{"formula": "(010) orthorhombic ZrRuP surface", "case": "d_slab = 3.9 Å", "xc": "DFT-PBEsol", "mean distance to the nearest neighbour [Å]": 2.418, "distance between the film's outermost nuclei [Å]": 2.385, "shortest distance between two atoms [Å]": 2.347}